Simulation summary

r²SCAN+rVV10 predicts that wurtzite Al0.67Sc0.33N with B on 4.17% of the cation sites (stress-free, one quasi-random Al30Sc16B2N48 cell, lowest unconstrained path found for polarization reversal in 48 formula units) has a V‡ per cation site of 23.07 Å³, a c/a ratio at the transition state of 1.525 and a calculated E_gap (at the transition state) of 2.85 eV.